DFT results

Co$_2$SrSb$_2$ in I4/mmm, #139, (101) surface plane, slab thickness = 4.0 Å; HISS; calculated energy band gap 0.0 eV
ordered Ba$_{0.5}$Sr$_{0.5}$PdZn in P$\bar{3}$m1, #164, point defect Mg$_\text{Zn}$, 1 of 8 replaced; r²SCAN; density of states within about 0.4 eV of the Fermi energy 0.406 states/eV per atom